Calculated properties

the transition state of the gas-phase ligand exchange NbH3Cp2 + SiH2Cl2 → NbH2Cp2Cl + SiH3Cl (singlet path) was studied in ωB97X-D3(BJ), where its magnitude of the imaginary frequency equals 128 cm-1, its Nb-Si distance (additional bond between the two reactants) equals 3.42 Å, its Nb-Si Mayer bond order (additional bond between the two reactants) equals 0.14 and its total Hirshfeld charge on the first reactant's atoms equals 0.43 e.